Calculated properties

Crystal; Space group; Case; Method; Mean outward NN displacement Δr around the defect [Å]; Largest host-atom relaxation distance [Å]
LiAgTa2O6; R3, No. 146; neutral tantalum vacancy (V(Ta)) (site 2 of 2), simulation box of 40 atoms; DFT (PBEsol); 0.137; 1.176